Compound	System	Method	Remark	Result
a regular Si-Si bond near the interface of SiO2 on Si(001)	0.2 Å into the amorphous SiO2 from interface 2, total charge 0, reaction: Si-Si + NH3 → Si-NH2 + H-Si	HSE06	one path at one site in one model; the bonds that change differ from those named; not checked against measurements	energy change from the isolated neutral site and gaseous NH<sub>3</sub> to the initial state -0.02 eV; transition-state energy, E<sub>TS</sub>, with the bare neutral site and NH<sub>3</sub> in the gas phase as the energy zero 3.07 eV; final-state energy relative to the isolated neutral site and gas-phase NH<sub>3</sub> 2.19 eV
missing O atom near the interface of a Si<sub>4</sub>O<sub>5</sub>N<sub>2</sub> film on Si(001)	0.3 Å into the amorphous Si4O5N2 from interface 1, total charge 0, reaction: Si-Si + NH3 → Si-NH2 + H-Si	HISS	one path at one site in one model; an end point may not be fully relaxed; the path dips below its start; not checked against measurements	energy change from the isolated neutral site and gaseous NH<sub>3</sub> to the initial state -0.05 eV
near-interfacial V_O in Si<sub>0.75</sub>Ge<sub>0.25</sub>(001)/SiO<sub>2</sub>/HfO<sub>2</sub> (Si<sub>0.75</sub>Ge<sub>0.25</sub> pseudomorphic to Si)	0.3 Å into the Si0.75Ge0.25 from interface 1, the upper (001) face of Si0.75Ge0.25 against SiO2, total charge 0, reaction: Si-Si + NH3 → Si-NH2 + H-Si	RPBE	one path at one site in one model; not checked against measurements	energy change from the isolated neutral site and gaseous NH<sub>3</sub> to the initial state -1.24 eV; transition-state energy, E<sub>TS</sub>, with the bare neutral site and NH<sub>3</sub> in the gas phase as the energy zero 2.53 eV; final-state energy relative to the isolated neutral site and gas-phase NH<sub>3</sub> 1.31 eV